Computed values

Bi2Sb2Ga2Te9 (C2/m, No. 12), 2D slab, 2 layers; r2SCAN+rVV10; calculated band gap E_g: 0.26 eV
CsCl-type ThSe(110) slab, 15.3 Å film; HSE06 hybrid DFT; electron work function: 2.16 eV
strontium platinum germanide Sr3Pt4Ge2 (C2/m, No. 12); GGA-PBEsol; compression modulus: 70 GPa
strontium indium phosphide SrInP (Pnma, No. 62), (100) facet, 7.4 Å film; DFT-LDA; surface energy γ: 0.95 J/m2
CaMg2AsBi (P3m1), Sn substituting for Bi, 1 in 9; r2SCAN meta-GGA; lattice constant a: 4.532 Å; unit-cell edge length c: 7.458 Å; mean distance between the dopant and its 7 nearest neighbours: 2.981 Å; ΔV_atom/V_atom: -0.233 %
ZrNiCuAl intermetallic (P-6m2, No. 187), (11-20) facet, 4.1 Å film; optPBE-vdW (remark: doubtful: it includes the strain energy of another functional's geometry); surface energy γ: 1.81 J/m2
clinopyroxene NaInGe2O6, P incorporated on the O sublattice (2-fold site), 1 in 24; DFT-LDA; total magnetic moment per cell: 1 Bohr magnetons; largest single-site spin moment (m_max): 0.815 Bohr magnetons
In4S3Se3 (C2), (100) surface, 14.7 Å film; HSE06 hybrid DFT; average nearest-neighbor distance ⟨d_NN⟩: 2.555 Å; distance between the top and bottom atomic planes of the slab: 13.16 Å; minimum interatomic distance: 2.476 Å